DFT results

HSE06 hybrid DFT predicts that an O vacancy near the interface of a SiO$_2$ layer on the polar faces of Al$_{0.25}$Ga$_{0.75}$N (depth 2.7 Å in a-SiO$_2$ from interface 2 with the N face (000-1) of Al$_{0.25}$Ga$_{0.75}$N, site with 2 Si neighbours) (remark: one site in one model; one charge is only metastable; includes a wider rearrangement of the stack; not converged with the cell's size; this method missed its lab check) has a +2/+1 CTL relative to the Al$_{0.25}$Ga$_{0.75}$N VBM of 4.35 eV, a CTL (+2/+1) depth below the Al$_{0.25}$Ga$_{0.75}$N CBM of -0.63 eV, a (+2/+1) charge transition level above the a-SiO$_2$ VBM of 5.20 eV and an E$_{CBM}$(a-SiO$_2$) − ε(+2/+1) of 2.27 eV.
TASK predicts that the N_O substitutional defect near the Al$_2$O$_3$/Al$_{0.25}$Ga$_{0.75}$N(0001) interface (depth 2.8 Å in a-Al$_2$O$_3$ from interface 1 with the Ga face (0001) of Al$_{0.25}$Ga$_{0.75}$N, site with 4 Al neighbours) (remark: one site in one model; the glass itself may hold the carrier; includes a wider rearrangement of the stack; its depth differs with its charge; the same calculation in HSE06 missed its lab check) has a +2/+1 CTL relative to the Al$_{0.25}$Ga$_{0.75}$N VBM of 0.38 eV and a +1/-1 CTL relative to the Al$_{0.25}$Ga$_{0.75}$N VBM of 0.73 eV.
HSE06 hybrid DFT predicts that an N dangling bond (backed by two Si and one Al) with added F near the interface of Si3N4 on the polar faces of Al0.25Ga0.75N (1.1 Å into the amorphous Si3N4 from interface 1, the metal face, (0001), of Al0.25Ga0.75N against Si3N4) (remark: one site in one model; a lower structure may be missing; the passivant doesn't stay bonded at the defect; the defect moves or rebonds away from this site; this method missed its lab check) has a -1/-2 CTL relative to the Al$_{0.25}$Ga$_{0.75}$N VBM of 1.89 eV.